Calculated properties

| compound | space group | case | functional | remark | PAW-sphere p spin population of the atom [electrons] |
|---|---|---|---|---|---|
| hexagonal La2O3 | P-3m1 | Ge on La's site next to a vacancy of La, charge -1, spin 1/2, about C1 symmetry, nucleus: O with 5 La at 2.59 to 2.88 Å and 3 O at 2.66 to 2.97 Å, with the most spin | HSE06 hybrid DFT | this charge is never the stable one | 0.676 |
| α-Al2O3 | - | gold atom occupying an aluminum lattice site, charge +1, spin 1/2, about C1 symmetry, nucleus: O with 3 Al at 1.82 to 1.95 Å and 1 Au at 2.10 Å, 2.1 Å from the atom with the most spin | HSE06 hybrid DFT | - | 0.186 |